Formula	Space group	Case	Method	Remark	Result
gas-phase reaction TaCl4(NiPr2) → TaCl4 + NiPr2	-	-	ωB97M-V//PBE0-D3(BJ)	not checked against measurements	reaction enthalpy for bond cleavage at 298 K 297.2 kJ/mol; Gibbs energy change on reaction at 298 K and 1 bar 237 kJ/mol; Gibbs energy change on reaction at 500 K and 1 bar 196 kJ/mol; Gibbs energy change on reaction at 700 K and 1 bar 156 kJ/mol
polar dissociation of an isolated AsH$_2$(OH) molecule to AsH(OH)⁺ and H⁻ by electron impact	-	-	ωB97M-V//ωB97X-D3(BJ)	not checked against measurements	thermochemical reaction threshold ΔE(0 K) 10.40 eV
gas-phase reaction Co(acac)(CO)2 → Co(CO)2 + acac	-	acac: acetylacetonato	ωB97M-V//PBE0-D3(BJ)	not checked against measurements; a ground state's spin is unsure	reaction enthalpy for bond cleavage at 298 K 350.6 kJ/mol; Gibbs energy change on reaction at 298 K and 1 bar 300 kJ/mol; Gibbs energy change on reaction at 500 K and 1 bar 264 kJ/mol; Gibbs energy change on reaction at 700 K and 1 bar 228 kJ/mol
F/W(110) with 10.6 F atoms nm⁻² adsorbed on the originally clean surface	-	cell area 0.85 nm²	RPBE//r2SCAN+rVV10	r2SCAN+rVV10 missed its lab check on level shifts	work function Φ 5.30 eV; work function change relative to the unmodified surface 0.65 eV
the aqueous half-reaction [SnF2(OH)3(H2O)]⁻ + 2 H⁺ + 2 e⁻ ⇌ [SnF2(OH)]⁻ + 3 H2O	-	-	PBE0-D3(BJ)/SMD//B3LYP-D4 with no outer waters	the same calculation in ωB97M-V/SMD missed its lab check; the method's mean absolute error on like measurements is 0.38 V	E°_red (vs. SHE) 0.38 V
amorphous InGaZnO$_4$ surface at a coverage of 6.9 OH per nm²	-	N atom (bonded to 2 C and Zr, and to Ga of the surface) of intact adsorbed Zr(NMe2)4, areal coverage of 0.86 per square nanometer	HSE06 ΔSCF on r2SCAN+rVV10 geometries	not checked against measurements; one small patch, and a learned potential made the glass; the surface is metastable, as it has a lower form; at best metastable, as a reacted form is lower	N 1s core-level shift relative to N bonded to 2 C and Zr in gas-phase Zr(NMe2)4 0.62 eV
Si2N2O	Cmc21	Al on Si's site, net spin 2 μB at charge +1 and 1 μB at charge 0	HISS	-	configuration coordinate displacement ΔQ for the +1/0 transition 1.27 amu^½ Å; maximum atomic displacement between charge states +1 and 0 0.11 Å
the gas-phase dissociative electron attachment e⁻ + TaF2Cl3 → TaF2Cl2 + Cl⁻	-	-	B2GP-PLYP-D3(BJ)//ωB97X-D3(BJ)	not checked against measurements	thermochemical reaction threshold ΔE(0 K) 0.57 eV
a-InGaZnO (In:Ga:Zn = 1:1:2)	-	Zn atom (bonded to 5 O; 2.60 Å from the defect) at interstitial H (charge +1; as a hydroxyl; nearest metals Zn at 2.5 Å, Zn at 2.6 Å, Zn at 2.6 Å, Zn at 2.9 Å and Zn at 3.0 Å)	DFT-r2SCAN	not checked against measurements; a learned potential made the glass; includes a lasting rearrangement of the glass; without the cell's charged background, about 0.2 eV higher per unit of positive charge; with the core hole its sign may differ	Zn 1s BE shift (initial state only) vs. mean Zn BE of the defect-free film -0.06 eV; initial-state ΔBE(Zn 1s) vs. the same atom without the defect 0.23 eV
β-Ga$_2$O$_3$	-	C atom occupying an O lattice site adjacent to a C atom occupying an O lattice site, charge -1, spin 1/2, on the O site with 3 Ga at a mean 1.87 Å and the O site with 3 Ga at a mean 1.87 Å, about C2h symmetry, nucleus: C with 1 C at 1.47 Å and 3 Ga at 1.99 Å, part of the defect and with the most spin, mean of 2 alike	DFT-HSE06	-	smallest-magnitude principal value of the ¹³C hyperfine tensor -14.4 MHz; A(¹³C) principal value (second largest in magnitude) -15.0 MHz; largest-magnitude principal component of the carbon-13 HFC tensor 69.2 MHz; core contribution to A$_{iso}$(¹³C) -31.1 MHz
gaseous Mo(NtBu)2(NMe2)	-	name: bis(tert-butylimido)(dimethylamido)molybdenum	r2SCAN-D4//ωB97X-D3(BJ)	not checked against measurements	ionization energy without geometry relaxation 6.67 eV; adiabatic ionization energy (AIE) 6.22 eV; vertical EA 0.72 eV; adiabatic electron affinity 0.97 eV; negative-ion vertical detachment energy 0.93 eV
the reaction NH* → H* + N* on Ni-terminated δ-Ni2Si(100) (axes b < a < c)	-	-	optB88-vdW//rev-vdW-DF2	the same calculation in rev-vdW-DF2 missed its lab check	E$_a$ from the adsorbed reactant 1.53 eV